According to MACE-MPA-0 (machine-learned potential), CrMoRu (Imma) has a volume of 13.8 Å³ per atom.